Calculated properties

crystal & space group & functional & excess of the least direct gap over the band gap by HSE06 with spin-orbit coupling [eV] & narrowing of HSE06's band gap by spin-orbit coupling [eV] \\
\hline
CuHg2Be2GaTe6 & C2 & HSE06 with spin-orbit coupling & 0.08 & 0.29 \\